Computed values

Nb<sub>3</sub>Ge<sub>2</sub> in P4/mbm was studied in optB88-vdW (remark: doubtful: it includes the strain energy of another functional's geometry), where its E<sub>form</sub> equals -0.3 eV/atom.
Within DFT-PBEsol, a lead substitutional on aluminum (next to 4 Ag and 8 Al) in Ag<sub>6</sub>Al<sub>5</sub> in Cm (substituted fraction x = 1/15) is found to have an energy of substitution of 1.2 eV.
potassium niobate (KNbO<sub>3</sub>) in R-3 was studied in HSEsol, where its calculated direct gap E<sub>g</sub>,dir equals 5.535 eV.
The (100) surface of In<sub>2</sub>Se<sub>5</sub> in I4/m (thickness t = 3.6 Å) was studied in DFT-r2SCAN, where its E<sub>vac</sub> − E<sub>F</sub> equals 6.2 eV.
An iron substitutional on germanium (site 1 of 2) in germanium disulfide (GeS<sub>2</sub>) in Fdd2 (substituted fraction x = 1/12) was studied in DFT-r2SCAN (remark: doubtful: it relaxed to a cell whose proportions differ from the given one's by over 8%), where its M<sub>tot</sub> per cell equals 4 Bohr magnetons and its maximum atom-resolved spin moment equals 3.230 Bohr magnetons.
The (001) surface of Zr<sub>2</sub>VMnGe<sub>2</sub> in P-4m2 (thickness t = 21.2 Å) was studied in DFT-r2SCAN (remark: doubtful), where its magnetization M equals 0.3 Bohr magnetons per atom.
FeCu<sub>2</sub>Al<sub>4</sub> in I4/mmm was studied in MACE-MPA-0 (machine-learned potential), where its shear modulus (VRH average) equals 65.48 GPa, its E<sub>VRH</sub> equals 167.2 GPa, its C<sub>11</sub> equals 219.1 GPa, its C<sub>12</sub> equals 53.53 GPa, its C<sub>13</sub> equals 92.26 GPa and its C<sub>33</sub> equals 210.7 GPa.
P substituting for As in Pd3As in P1 (1 in 8) was studied in DFT-HSE06, where its density of states N(E) averaged over approximately E<sub>F</sub> ± 0.4 eV equals 0.323 states/eV per atom.
Within DFT-HSE06, ScInZnSe3 in P21/m is found to have a calculated widest gap in the density of states around E<sub>F</sub> of 1.536 eV and a calculated energy of the lowest unoccupied state relative to the highest occupied state of 1.536 eV.
La<sub>2</sub>Ce<sub>4</sub>CoSn<sub>2</sub> in Amm2 was studied in DFT-PBEsol (remark: doubtful: the cell and its end members may not have kept one structure), where its mixing enthalpy with respect to P-62m La<sub>6</sub>CoSn<sub>2</sub> and P-62m Ce<sub>6</sub>CoSn<sub>2</sub> equals 34.44 meV atom⁻¹.
Within HISS, the (001) surface of lisiguangite (CuPtBiS<sub>3</sub>) (thickness t = 18.7 Å) (remark: doubtful: it includes the strain energy of another functional's geometry) is found to have a surface energy γ of 0.3 J m-2.
The (001) surface of indium phosphide (InP) in P4<sub>2</sub>/mnm (thickness t = 14.6 Å) was studied in HISS (remark: doubtful: it includes the strain energy of another functional's geometry), where its surface energy γ equals 0.7 J m-2. Experimentally, InP (F-43m) has a surface energy of 0.86 J/m² (single crystal, (110) face, indentation bend fracture).